Simulation summary

## ordered Cs0.5K1.5AuSb (Pm)
r2SCAN meta-GGA results
volume: 36.3 Å³ per atom

## KSrSb (F-43m)
vdW-DF2 results
calculated bandgap: 1.10 eV

## Sr3Ti2GeO9 (P-3m1)
MACE-MPA-0 (machine-learned potential) results
remark: without LO-TO splitting
highest-frequency Γ mode without LO–TO splitting: 780 1/cm

## ZnGa2Se3Te (P1)
DFT (PBEsol) results
electron band mass: 0.12 mₑ